DFT results

CaMg30TiO32 (space group P4/mmm, #123); r2SCAN+U (remark: the magnetic order is undecided); maximum local moment m_max: 1.33 μB; net magnetization: 0.04 T; lowest energy among non-FM spin configurations, referenced to FM: 0.0 meV per magnetic atom